Calculations on a surface Hf atom (bonded to 4 O and 2 F, and to P of the adsorbate; 1.0 Å below the adsorbate-free surface's top heavy atom) beside intact adsorbed PH3 on fluorinated monoclinic HfO2(001), with 7.6 bridging F per nm² (coverage 0.95 per nm²) with HSE06 ΔSCF on r²SCAN+rVV10 geometries (remark: its lab check passed, but had no case like this; one of several forms of this termination; the surface is metastable, as it has a lower form; less sure for a transition metal in a compound) yield a ΔBE(Hf 4f7/2) vs. the substrate peak of 0.00 eV.